Calculated properties

* gaseous WSCl3, name: trichlorosulfidotungsten: binary-encounter-Bethe (BEB) theory on G0W0 levels//ωB97X-D3(BJ) (remark: not checked against measurements) total electron-impact ionization cross section at 8 eV 0.00264 Å², total electron-impact ionization cross section at 10 eV 0.194 Å², total electron-impact ionization cross section at 12 eV 0.688 Å², total electron-impact ionization cross section at 15 eV 3.19 Å², total electron-impact ionization cross section at 20 eV 7.98 Å², total electron-impact ionization cross section at 30 eV 14.0 Å²
* gaseous CoCp(OH2), name: aqua(cyclopentadienyl)cobalt: binary-encounter-Bethe (BEB) theory on Hartree-Fock orbitals with an ωB97M-V threshold (remark: not checked against measurements) total electron-impact ionization cross section at 8 eV 0.370 Å²
* gaseous ZrHF2, name: difluorohydridozirconium: binary-encounter-Bethe (BEB) theory on G0W0 levels//ωB97X-D3(BJ) (remark: not checked against measurements) total electron-impact ionization cross section at 8 eV 0.00360 Å², total electron-impact ionization cross section at 10 eV 0.247 Å², total electron-impact ionization cross section at 12 eV 0.602 Å², total electron-impact ionization cross section at 15 eV 1.27 Å², total electron-impact ionization cross section at 20 eV 2.82 Å², total electron-impact ionization cross section at 30 eV 4.89 Å²
* gaseous NiCp2, name: bis(cyclopentadienyl)nickel: binary-encounter-Bethe (BEB) theory on G0W0 levels//ωB97X-D3(BJ) (remark: not checked against measurements) total electron-impact ionization cross section at 8 eV 0.177 Å², total electron-impact ionization cross section at 10 eV 1.03 Å², total electron-impact ionization cross section at 12 eV 2.44 Å², total electron-impact ionization cross section at 15 eV 5.41 Å², total electron-impact ionization cross section at 20 eV 11.0 Å², total electron-impact ionization cross section at 30 eV 19.4 Å²
* gaseous GaMe(OAc), name: (acetato)(methyl)gallium: binary-encounter-Bethe (BEB) theory on G0W0 levels//ωB97X-D3(BJ) (remark: not checked against measurements) total electron-impact ionization cross section at 8 eV 0.0351 Å², total electron-impact ionization cross section at 10 eV 0.295 Å², total electron-impact ionization cross section at 12 eV 0.704 Å², total electron-impact ionization cross section at 15 eV 1.84 Å², total electron-impact ionization cross section at 20 eV 4.74 Å², total electron-impact ionization cross section at 30 eV 9.10 Å²
* gaseous Sc(NMe2)3, name: tris(dimethylamido)scandium: binary-encounter-Bethe (BEB) theory on Hartree-Fock orbitals with an ωB97M-V threshold (remark: not checked against measurements) total electron-impact ionization cross section at 8 eV 0.0904 Å², total electron-impact ionization cross section at 10 eV 0.862 Å², total electron-impact ionization cross section at 12 eV 1.93 Å², total electron-impact ionization cross section at 15 eV 4.28 Å², total electron-impact ionization cross section at 20 eV 9.93 Å², total electron-impact ionization cross section at 30 eV 18.4 Å²
* gaseous Ni(PH3), name: (phosphine)nickel: binary-encounter-Bethe (BEB) theory on Hartree-Fock orbitals with an ωB97M-V threshold (remark: not checked against measurements; its ionization threshold is unsure) total electron-impact ionization cross section at 8 eV 0.431 Å², total electron-impact ionization cross section at 10 eV 0.992 Å², total electron-impact ionization cross section at 12 eV 1.59 Å², total electron-impact ionization cross section at 15 eV 2.60 Å², total electron-impact ionization cross section at 20 eV 4.50 Å², total electron-impact ionization cross section at 30 eV 7.03 Å²
* gaseous MoCp(OMe), name: (cyclopentadienyl)(methoxo)molybdenum: binary-encounter-Bethe (BEB) theory on G0W0 levels//ωB97X-D3(BJ) (remark: not checked against measurements) total electron-impact ionization cross section at 8 eV 0.808 Å², total electron-impact ionization cross section at 10 eV 2.08 Å², total electron-impact ionization cross section at 12 eV 3.74 Å², total electron-impact ionization cross section at 15 eV 6.55 Å², total electron-impact ionization cross section at 20 eV 11.6 Å², total electron-impact ionization cross section at 30 eV 18.4 Å²